formula  symmetry  theory  calculated Eg (direct) [eV]
ordered Ge0.25Si0.75  P3m1  AM05  0.662